DFT results

crystal, case, theory, remark, result
amorphous InGaZnO_x (In/Ga/Zn molar ratio 5/1/6), "O atom (neighbours Zn at 2.00 Å (which has 3 O), In at 2.11 Å (5 O), Zn at 2.17 Å (5 O), In at 2.31 Å (6 O); 2.94 Å from the defect) at an O vacancy (charge +1; the missing O was bonded to 4 Zn; nearest metals Zn at 1.8 Å, Zn at 1.8 Å, Zn at 1.9 Å, Zn at 2.1 Å and Ga at 3.4 Å)", HSE06 on r2SCAN geometries, not checked against measurements; a learned potential made the glass; it may ionize in a larger cell; this form is never the stable one in HSE06, isotropic hyperfine interaction constant of the ¹⁷O nucleus -40.8 MHz; smallest-magnitude principal component of the oxygen-17 hyperfine interaction -34.1 MHz; principal ¹⁷O HFCC (middle in magnitude) -34.2 MHz; ¹⁷O hyperfine principal value (largest in magnitude) -54.2 MHz
a-Si3N4 with 4.3 NH2/nm² and 4.3 NH/nm², "reaction N-H* + MoO2Cl2 → N-MoO2Cl* + HCl at a full inhibitor layer of 2,2,6,6-tetramethyl-3,5-heptanedione (enol) (bound by Hthd + NH2* → C11H19O2* + NH3; 1.7 per nm²), in-plane cell area 1.16 nm²", r2SCAN+rVV10, "not checked against measurements; from a constrained structure, not a true saddle; its edge-sharing tetrahedra may be unusually reactive; one patch of a glass that a learned potential made; the slab has a lower form", ΔE‡ relative to the separated reactants 1.17 eV; ΔE‡ (from the adsorbed state) 1.58 eV
Σ27 (115)[1-10] symmetric tilt grain boundary in bcc Mo, -, DFT (PBEsol), not checked against measurements, "work of separation, W_sep 4.78 J m⁻²"
gaseous Mo(PF3)2, name: bis(trifluorophosphine)molybdenum, PBE0-D3(BJ)//ωB97X-D3(BJ), not checked against measurements, VDE of the anion 2.14 eV